Computed values

[r2SCAN] Ti2Cu3Al(1 0 0) surface (No. 65), thickness t = 4.1 Å (remark: doubtful: it includes the strain energy of another functional's geometry): surface energy σ = 1.77 J m⁻²